With rVV10, we obtain for CeNI in P4/nmm a single-crystal elastic constant C13 of 18.70 GPa, a single-crystal elastic constant C33 of 33.24 GPa, a single-crystal elastic constant C44 of 14.01 GPa and a ν$_{H}$ of 0.232.
Calculations on BaLaMnO$_{4}$ in I4mm with PBEsol yield a single-crystal elastic constant C13 of 103.0 GPa, a single-crystal elastic constant C33 of 147.2 GPa, a single-crystal elastic constant C44 of 61.64 GPa, a largest atomic spin magnetic moment of 3.258 Bohr magnetons, a ν$_{H}$ of 0.310 and an aggregate compressional wave velocity V$_{P}$ of 5.454 km/s.
With rVV10, we obtain for Bi$_{2}$STeI$_{2}$ in P3m1 a single-crystal elastic constant C13 of 14.55 GPa, a single-crystal elastic constant C33 of 30.34 GPa, a single-crystal elastic constant C44 of 9.52 GPa and a ν$_{H}$ of 0.297.
Calculations on Hf$_{5}$Co$_{3}$ in P4/mmm with PBEsol yield a single-crystal elastic constant C13 of 113.0 GPa, a single-crystal elastic constant C33 of 206.6 GPa, a single-crystal elastic constant C44 of 55.04 GPa, a largest atomic spin magnetic moment of 0.644 Bohr magnetons, a ν$_{H}$ of 0.329 and an aggregate compressional wave velocity V$_{P}$ of 4.169 km/s.
Calculations on In$_{2}$GaAl$_{2}$N$_{5}$ in R3m with PBEsol yield a single-crystal elastic constant C13 of 89.24 GPa, a single-crystal elastic constant C33 of 355.9 GPa, a single-crystal elastic constant C44 of 64.46 GPa, a ν$_{H}$ of 0.295, a calculated Vickers hardness (empirical relation) of 11.90 GPa and an aggregate compressional wave velocity V$_{P}$ of 6.963 km/s.
With HSE06, we obtain for VMo$_{3}$ in P4/mmm a single-crystal elastic constant C13 of 154.3 GPa, a single-crystal elastic constant C33 of 510.3 GPa, a single-crystal elastic constant C44 of 93.92 GPa, a ν$_{H}$ of 0.308, an aggregate compressional wave velocity V$_{P}$ of 6.739 km/s and a polycrystalline shear wave velocity of 3.552 km/s.
Calculations on CsRbSe in P4$_{2}$/mmc with r2SCAN yield a single-crystal elastic constant C13 of 9.46 GPa, a single-crystal elastic constant C33 of 23.58 GPa, a single-crystal elastic constant C44 of 4.28 GPa, a ν$_{H}$ of 0.333, an aggregate compressional wave velocity V$_{P}$ of 2.465 km/s and a polycrystalline shear wave velocity of 1.234 km/s.
With PBEsol, we obtain for Y$_{2}$In$_{2}$AlN$_{5}$ in R$\bar{3}$m a single-crystal elastic constant C13 of 97.74 GPa, a single-crystal elastic constant C33 of 347.3 GPa, a single-crystal elastic constant C44 of 88.66 GPa, a ν$_{H}$ of 0.289, an aggregate compressional wave velocity V$_{P}$ of 6.698 km/s and a polycrystalline shear wave velocity of 3.648 km/s.
With GAM, we obtain for LaIrPt in P$\bar{6}$m2 a single-crystal elastic constant C13 of 50.65 GPa, a single-crystal elastic constant C33 of 114.1 GPa, a single-crystal elastic constant C44 of 28.67 GPa, a ν$_{H}$ of 0.343, an aggregate compressional wave velocity V$_{P}$ of 3.399 km/s and a polycrystalline shear wave velocity of 1.660 km/s.
Calculations on RhNiMg$_{2}$ in P4/mmm with PBEsol yield a single-crystal elastic constant C13 of 89.60 GPa, a single-crystal elastic constant C33 of 163.1 GPa, a single-crystal elastic constant C44 of 83.78 GPa, a ν$_{H}$ of 0.273, an aggregate compressional wave velocity V$_{P}$ of 5.615 km/s and a polycrystalline shear wave velocity of 3.137 km/s.
With PBEsol, we obtain for NaBeP in P-6m2 a single-crystal elastic constant C13 of 5.71 GPa, a single-crystal elastic constant C33 of 74.76 GPa, a single-crystal elastic constant C44 of 13.94 GPa and a ν$_{H}$ of 0.230.
Calculations on Ru2NiGa in P4/mmm with PBEsol yield a single-crystal elastic constant C13 of 221.7 GPa, a single-crystal elastic constant C33 of 321.8 GPa, a single-crystal elastic constant C44 of 174.2 GPa, a ν$_{H}$ of 0.310, an aggregate compressional wave velocity V$_{P}$ of 6.099 km/s and a polycrystalline shear wave velocity of 3.201 km/s.
Calculations on ScGa$_{2}$AlN$_{4}$ in I$\bar{4}$ with PBEsol yield a single-crystal elastic constant C13 of 150.3 GPa, a single-crystal elastic constant C33 of 232.6 GPa, a single-crystal elastic constant C44 of 107.8 GPa, a ν$_{H}$ of 0.317, an aggregate compressional wave velocity V$_{P}$ of 7.665 km/s and a polycrystalline shear wave velocity of 3.969 km/s.
Calculations on Cu$_{2}$InCoSe$_{4}$ in I$\bar{4}$2m with PBEsol yield a single-crystal elastic constant C13 of 62.59 GPa, a single-crystal elastic constant C33 of 81.87 GPa, a single-crystal elastic constant C44 of 27.89 GPa, a largest atomic spin magnetic moment of 1.758 Bohr magnetons, a ν$_{H}$ of 0.372 and an aggregate compressional wave velocity V$_{P}$ of 4.068 km/s.
With PBEsol, we obtain for KMg$_{4}$As$_{3}$ in R$\bar{3}$m a single-crystal elastic constant C13 of 15.01 GPa, a single-crystal elastic constant C33 of 54.47 GPa, a single-crystal elastic constant C44 of 23.90 GPa, a ν$_{H}$ of 0.222, an aggregate compressional wave velocity V$_{P}$ of 4.846 km/s and a polycrystalline shear wave velocity of 2.898 km/s.
Calculations on ordered Cd$_{0.2}$Zn$_{0.8}$Te in R3m with PBEsol yield a single-crystal elastic constant C13 of 28.35 GPa, a single-crystal elastic constant C33 of 91.68 GPa, a single-crystal elastic constant C44 of 17.80 GPa, a ν$_{H}$ of 0.307, an aggregate compressional wave velocity V$_{P}$ of 3.624 km/s and a polycrystalline shear wave velocity of 1.913 km/s.
With PBEsol, we obtain for ordered In$_{0.8}$Al$_{0.2}$P in I$\bar{4}$ a single-crystal elastic constant C13 of 55.56 GPa, a single-crystal elastic constant C33 of 101.1 GPa, a single-crystal elastic constant C44 of 46.06 GPa, a ν$_{H}$ of 0.289, a calculated Vickers hardness (empirical relation) of 5.237 GPa and an aggregate compressional wave velocity V$_{P}$ of 5.163 km/s.
With LDA, we obtain for AsSCl in P6$_{3}$mc a single-crystal elastic constant C13 of 13.58 GPa, a single-crystal elastic constant C33 of 36.17 GPa, a single-crystal elastic constant C44 of 10.80 GPa and a ν$_{H}$ of 0.265.
With PBEsol, we obtain for LiSbAs$_{2}$ in I$\bar{4}$2d a single-crystal elastic constant C13 of 30.98 GPa, a single-crystal elastic constant C33 of 50.18 GPa, a single-crystal elastic constant C44 of 11.14 GPa, a ν$_{H}$ of 0.366, an aggregate compressional wave velocity V$_{P}$ of 3.242 km/s and a polycrystalline shear wave velocity of 1.490 km/s.
Calculations on Zr$_{2}$VCr in R$\bar{3}$m with PBEsol yield a single-crystal elastic constant C13 of 88.17 GPa, a single-crystal elastic constant C33 of 156.5 GPa, a single-crystal elastic constant C44 of 41.14 GPa, a frequency of the highest optical mode at Γ in the computed cell of 212.9 cm^-1, a largest atomic spin magnetic moment of 1.887 Bohr magnetons and a ν$_{H}$ of 0.353.
Calculations on TaNi$_{2}$Ga in P4/mmm with PBEsol yield a single-crystal elastic constant C13 of 176.4 GPa, a single-crystal elastic constant C33 of 262.5 GPa, a single-crystal elastic constant C44 of 124.9 GPa, a direction-averaged Drude plasma frequency of 6.235 eV, a bare in-plane plasma frequency ω$_{p}$,ab of 6.692 eV and a c-axis Drude plasma frequency of 5.201 eV.
Calculations on MoRu$_{2}$Ni in P$\bar{6}$m2 with PBEsol yield a single-crystal elastic constant C13 of 191.7 GPa, a single-crystal elastic constant C33 of 495.8 GPa, a single-crystal elastic constant C44 of 113.5 GPa, a direction-averaged Drude plasma frequency of 5.995 eV, a bare in-plane plasma frequency ω$_{p}$,ab of 6.252 eV and a c-axis Drude plasma frequency of 5.446 eV.
With PBEsol, we obtain for Ga$_{2}$BP$_{3}$ in I$\bar{4}$m2 a single-crystal elastic constant C13 of 69.52 GPa, a single-crystal elastic constant C33 of 190.9 GPa, a single-crystal elastic constant C44 of 81.38 GPa, a ν$_{H}$ of 0.233, a calculated Vickers hardness (empirical relation) of 10.30 GPa and an aggregate compressional wave velocity V$_{P}$ of 7.026 km/s.
Calculations on Sr$_{2}$MgSe$_{3}$ in P$\bar{3}$m1 with PBEsol yield a single-crystal elastic constant C13 of 34.15 GPa, a single-crystal elastic constant C33 of 86.00 GPa, a single-crystal elastic constant C44 of 35.37 GPa, a ν$_{H}$ of 0.263, an aggregate compressional wave velocity V$_{P}$ of 4.396 km/s and a polycrystalline shear wave velocity of 2.494 km/s.